First-principles data

PBE0-D3(BJ) on r2SCAN+rVV10 geometries gives one Ar atom in low-k organosilicate glass (SiCOH) with a 1:1 CH3:Si ratio (Si22C22O33H66 supercell) (one amorphous cell, at the diffusion path's bottleneck, nearest atom 1.78 Å from its center in the gas-free matrix, minimum penetrant–matrix distance Ar–H 2.56 Å) (remark: not checked against measurements; the glass is a bond-switching model) an activation energy of permeability (peak of the lowest-barrier path across the glass, gas-phase reference) of 0.52 eV and a diffusion barrier (highest point on the lowest-barrier path through the glass, relative to the lowest-energy site) of 0.63 eV.
r2SCAN predicts that an O atom (bonded to 2 In, 1 Ga and 1 Zn at 1.96 to 2.48 Å) in non-crystalline In–Ga–Zn oxide with [In]:[Ga]:[Zn] = 2:3:1 (sample 2, generated by quenching, no defect introduced) (remark: such values missed their lab check; a learned potential made the glass) has a ¹⁷O quadrupole coupling constant (C_Q) of 3.66 MHz and an electric field gradient asymmetry parameter of 0.86.
PBEsol gives a single Mo adatom on α-cristobalite SiO2(101) with 4.9 single silanols per nm² (unreacted with the surface) (remark: the same calculation in r2SCAN+rVV10 missed its lab check; rests on an intact structure that is metastable against reacting with the surface) an energy released on adsorbing a free atom from vacuum (positive if exothermic) of 0.30 eV.
ωB97X-D3(BJ) gives gaseous WF2Cl4 (name: tetrachlorodifluorotungsten) a zero point energy (ZPE) of 0.283 eV, a lowest vibrational frequency in the harmonic approximation of 83 cm⁻¹ and a highest harmonic vibrational frequency of 700 cm⁻¹.
LAK on r2SCAN geometries predicts that an O atom (bonded to 2 Ga and 1 Zn; 3.49 Å from the defect) at an O vacancy holding one H (charge -1; as H on metal; the missing O was bonded to 1 In, 1 Ga and 1 Zn; nearest metals Ga at 1.8 Å, Zn at 2.0 Å, In at 2.5 Å, Zn at 3.0 Å and Zn at 3.3 Å) in non-crystalline In–Ga–Zn oxide with [In]:[Ga]:[Zn] = 2:1:2 (remark: such values missed their lab check; a learned potential made the glass; it may ionize in a larger cell; metals trap two of the electrons, and in HSE06 such forms are almost never as stable as charge +1; includes a lasting rearrangement of the glass; the sign means little, as η is near 1) has a ¹⁷O quadrupole coupling constant (C_Q) of -3.84 MHz.
rev-vdW-DF2//r2SCAN+rVV10 predicts that the etch step HF(g) → F (on 2 Cu) + H (on 3 Cu) (HF breaking its H-F bond) on bare Cu(110) (1.08 nm² cell) (remark: not checked against measurements) has an activation barrier relative to the adsorbed state of 0.43 eV, a transition state energy with respect to the separated reactants of 0.21 eV and a reverse barrier of 0.83 eV.
ωB97M-V//ωB97X-D3(BJ) gives gaseous In(NMe2)2 (name: bis(dimethylamido)indium) an energy change on structural relaxation of the anion after vertical electron attachment of -0.39 eV.
PBEsol predicts that wurtzite AlN with Sc on 4.17% of the cation sites (stress-free, one quasi-random Al46Sc2N48 cell, single domain) has a piezoelectric coefficient e33 of 1.68 C m⁻², a piezoelectric coefficient e31 of -0.66 C m⁻², a piezoelectric coefficient e15 of -0.34 C m⁻² and a thin-film piezoelectric stress constant e31,f (clamped) of -1.23 C m⁻².